Calculated properties

Task: estimate the ωB97X-D3(BJ) result for gaseous LiH (name: lithium hydride).
Answer: interatomic distance d(Li-H) 1.595 Å